Computed values

compound  symmetry  system  method  remark  result
dissociative electron capture by gaseous PH₂(SiH₃) to give PH(SiH₃) + H⁻  -  -  CCSD(T)//ωB97X-D3(BJ)  not checked against measurements  thermochemical threshold energy at 0 K 2.73 eV
amorphous HfO2 with 6.7 OH per nm²  -  reaction O-H* + HfCp(OMe)3 → O-Hf(OMe)3* + CpH (HfCp(OMe)3 = (cyclopentadienyl)trimethoxohafnium), 1.19 nm² cell  r2SCAN+rVV10  one patch of a glass that a learned potential made  H-C distance at the transition state (a bond that the reaction forms) 1.34 Å; Hf-O distance at the transition state (a bond that the reaction forms) 2.05 Å; O-H distance at the transition state (a bond that the reaction breaks) 1.31 Å; lower bound on the transition state's imaginary frequency 1009 cm-1
alpha-AlF3  R-3c  interstitial Cr  DD-RSH-CAM  the guest may have taken a host atom's site  distance from the Cr atom to its nearest neighbour, F (charge +5) 1.73 Å; distance from the Cr atom to its nearest neighbour, F (charge +3) 1.82 Å; distance from the Cr atom to its nearest neighbour, F (charge -1) 2.06 Å
LaF₃ (0001)  -  reaction LaI* + 2 F* → La vacancy + LaF2I(g) at a top La atom (originally bonded to 9 F), periodic surface cell, 1.33 nm² in area  RPBE//r2SCAN+rVV10  not checked against measurements  desorption energy of the etch product 2.92 eV
gas-phase reaction TiCl3(SMe) → TiCl3 + SMe  -  -  ωB97M(2)//PBE0-D3(BJ)  not checked against measurements  bond dissociation enthalpy at 298 K 268.6 kJ/mol
the reaction CNH* → CN* + H* on Al-terminated Al3Ta(110)  -  -  rev-vdW-DF2  this method missed its lab check  activation barrier from the adsorbed reactant 1.04 eV
the reaction CH3NCH2* → CH3NCH* + H* on Al/Co-terminated CoAl(110)  -  -  harmonic transition-state theory on r2SCAN+rVV10//rev-vdW-DF2  the same calculation in rev-vdW-DF2 missed its lab check on barriers; the slab's lower magnetic state isn't used  log10 of the backward rate constant in s⁻¹ (300 °C, per site at unit coverages) 7.0; log10 of the reaction probability per collision from the gas (300 °C) 0.0
CuSnZr  #62  r2SCAN cell and atomic positions, with c > a > b  DFT-PBEsol  -  ballistic conductance per area (across the (001) plane) 0.276 ×10¹⁵ S/m²; ballistic conductance per area (across the (100) plane) 0.436 ×10¹⁵ S/m²; ballistic conductance per area (across the (010) plane) 0.290 ×10¹⁵ S/m²; ballistic conductance per area (across the (110) plane) 0.347 ×10¹⁵ S/m²; ballistic conductance per area (across the (101) plane) 0.407 ×10¹⁵ S/m²; ballistic conductance per area (across the (011) plane) 0.290 ×10¹⁵ S/m²
a-Si₃N₄ slab terminated by NH₂ (4.3 nm⁻²) and NH (4.3 nm⁻²)  -  reaction N-H* + Ru(tmm)(CO)3 → N-Ru(CO)3(tmm·H)* (Ru(tmm)(CO)3 = tricarbonyl(trimethylenemethane)ruthenium) at a full inhibitor layer of butanoic acid (bound by nPrCOOH + NH2* → C4H7O2* + NH3; 4.3 per nm²), 1.16 nm² of surface per supercell  rev-vdW-DF2//r2SCAN+rVV10  not checked against measurements; from a constrained structure, not a true saddle; its edge-sharing tetrahedra may be unusually reactive; one patch of a glass that a learned potential made; the slab has a lower form; the true top may be higher  transition-state energy (relative to the separated reactants) 2.16 eV; activation barrier (from the adsorbed state) 2.67 eV; shift of the transition-state energy by the inhibitor (inhibited less uninhibited surface, each at its best site) 1.78 eV
gas-phase ion-pair formation e⁻ + Ru(NMe2)3 → Ru(NMe2)2⁺ + NMe2⁻ + e⁻  -  -  B2GP-PLYP-D3(BJ)//ωB97X-D3(BJ)  not checked against measurements; spin-contaminated  thermochemical threshold energy at 0 K 8.96 eV
MoO₂I adsorbed on the (110) facet of Mo₃Si with Si as the terminating layer  -  -  detailed balance with unit sticking on rev-vdW-DF2  this method missed its lab check on binding energies  log10 of the desorption rate constant in s⁻¹ (200 °C) -30.3; log10 of the desorption rate constant in s⁻¹ (300 °C) -21.7; log10 of the desorption rate constant in s⁻¹ (400 °C) -15.6
α-SnO  P4/nmm  Gd on Sn's site  DD-RSH-CAM  -  distance from the Gd atom to its nearest neighbour, O (charge +1) 2.25 Å; displacement of the Gd atom from the lattice site (charge +1) 0.02 Å
LiRuIn2  Fm-3m  (110) top surface, current in that plane and perpendicular to [1-10], single crystal with fully diffuse surfaces  r2SCAN + a Boltzmann size-effect model  not checked against measurements; its bulk resistivity comes from a calculation that missed its lab check  square-wire resistivity at 295 K (5 nm wide) 33.6 μΩ cm; square-wire resistivity at 295 K (10 nm wide) 22.3 μΩ cm; square-wire resistivity at 295 K (20 nm wide) 16.6 μΩ cm
first intermediate on the reaction profile for W-O bond breaking in water with H₃PO₄ as the etchant (WO₃ represented by the WO₂(OH)-OWO₂OH cluster)  -  3 further explicit waters, etchant at 1 mol/L, a path on which the metal first binds the new group; at this point: with the bond whole and a new group other than water on the metal  B3LYP-D4/C-PCM  -  W-O distance (bond to the leaving group) 1.855 Å
C (carbon)  #227  substitutional cadmium (Cd_C)  DD-RSH-CAM  -  distance from the Cd atom to its nearest neighbour, C (charge +2) 1.92 Å; displacement of the Cd atom from the lattice site (charge +2) 0.04 Å; distance from the Cd atom to its nearest neighbour, C (charge +1) 1.92 Å; displacement of the Cd atom from the lattice site (charge +1) 0.00 Å; distance from the Cd atom to its nearest neighbour, C (charge 0) 1.89 Å; displacement of the Cd atom from the lattice site (charge 0) 0.04 Å
CH₂C(C)O/Ru(0001) adsorption system  -  -  rev-vdW-DF2  -  shortest bond from adsorbate C to surface Ru 1.99 Å; shortest bond from adsorbate O to surface Ru 2.10 Å; longest C-C bond length within the adsorbate 1.47 Å; C-H bond length within the adsorbate 1.09 Å; C-O bond length within the adsorbate 1.34 Å